{"compound": "silicon (100) surface in the 2×1 reconstruction with one fluorine atom at each end of every dimer", "system": "etch step (*Ge)(*Si)(*SiF)SiF + HF(g) → (*Si)(*SiF)SiF2 + *GeH (HF breaking the Si-Ge back bond; Ge in place of one of the site's Si neighbours), 1.18 nm² slab model", "method": "r2SCAN+rVV10", "Si-F distance at the transition state (a bond that the reaction forms) [Å]": 1.89, "Ge-H distance at the transition state (a bond that the reaction forms) [Å]": 1.99, "scissile F–H bond length in the transition structure [Å]": 1.04, "scissile Si–Ge bond length in the transition structure [Å]": 2.83, "transition-state imaginary frequency ν‡ (lower limit) [cm⁻¹]": 340}
{"compound": "α-cristobalite SiO2(101) with 4.9 ≡Si-OH per nm² (one OH per surface Si bearing it)", "system": "etch step (*NH)(*O)2SiF + HF(g) → (*O)2SiF2···*NH2 (HF adding across the Si-N back bond; NH in place of one of the site's O neighbours), A = 1.63 nm² per surface cell", "method": "r2SCAN+rVV10", "interatomic Si-F distance in the activated complex (bond made by the reaction) [Å]": 2.09, "interatomic N-H distance in the activated complex (bond made by the reaction) [Å]": 1.22, "F-H separation at the saddle point (bond broken in the reaction) [Å]": 1.22, "ν_imag of the transition state (lower bound) [cm⁻¹]": 693}